DFT results

## VCrP (space group Ima2)
r²SCAN results
net moment: 0.02 μB per atom

## Ta3V3C (space group Fd-3m)
r²SCAN results
plasma frequency: 1.79 eV
rms Fermi velocity: 1.39 ×10⁵ m/s
resistivity times mean free path: 24.1 ×10⁻¹⁶ Ω m²

## tetragonal Ba$_3$SrS$_4$ (space group P4/mmm)
r²SCAN+rVV10 shifted to the HSE06 gap results
onset of direct absorption at 1 per μm: 3.26 eV
calculated onset above band gap: 0.14 eV
onset of direct absorption at 10 per μm: 3.67 eV
direct absorption at 589 nm: 0.00 per μm
efficiency of an ideal solar cell 0.5 μm thick by direct absorption: 2.5 %

## trigonal LiInVCl$_6$ (space group P$\bar{3}$1c)
r²SCAN+U results
energy of formation: -1.60 eV per atom

## monoclinic Mg$_7$In$_2$Ga$_2$ (space group C2/m)
r²SCAN results
width of hyperbolic range: 0.00 eV
mean interband ε2 from 800 to 2500 nm: 88

## Cu4AgZn2 (space group Immm)
r²SCAN results
interband ε2 (0.5 eV): 79
interband ε2 (0.75 eV): 51
interband ε2 (1 eV): 27
interband ε2 (1.25 eV): 15
interband ε2 (1.5 eV): 9.3
interband ε2 (2 eV): 8.5

## orthorhombic CsPSeS$_2$ (space group Immm)
r²SCAN+rVV10 results
mean Bader charge (Cs): 0.82 e
mean Bader charge (P): 1.39 e
mean Bader charge (Se): -0.31 e
mean Bader charge (S): -0.95 e

## orthorhombic Cu$_5$Au$_6$Zn (space group Immm)
r²SCAN results
colour CIELAB (L*): 85
colour CIELAB (a*): 4
colour CIELAB (b*): 15
colour CIELAB (C*): 16